DFT results

1. Sr4ZrPb3O12 (No. 2), +1.6% (010) biaxial strain: PBEsol (remark: without LO-TO splitting) top optical phonon 664 cm-1
2. CuNiGe3O8 (No. 8), -1.5% (100) biaxial strain: PBEsol (remark: doubtful: two programs disagree under PBEsol) net moment 0.2 μB/atom
3. YInCu2O4 (No. 166), superlattice with 1/1 periodicity: PBEsol+U calculated band gap 1.0 eV
4. Rb2AuCuSe2 (No. 12): PBEsol hole mass (harmonic mean over directions) 0.381 m_e, shear modulus (Hill average) 6.88 GPa, Young's modulus (Hill average) 18.12 GPa, Poisson's ratio (Hill average) 0.317, longitudinal speed of sound in a polycrystal 2.297 km/s
5. wurtzite gallium arsenide (No. 186): PET-OMAD-S (machine-learned potential) energy relative to the zinc blende structure 3.83 meV/atom
6. MoCoAl5 (No. 123): PBEsol net moment 0.1 μB/atom
7. W2TiSe4Te2 (No. 156), cell parameters taken from W2CrSe4Te2: r2SCAN+rVV10 density of states within about 0.2 eV of the Fermi level 0.418 states/eV per atom
8. HgBiP (R3m): PBEsol energy of formation 0.2 eV/atom